PBEsol predicts that ZrCuSiP [P4/nmm] has a DOS near EF (about ±0.2 eV) of 0.168 states/eV per atom.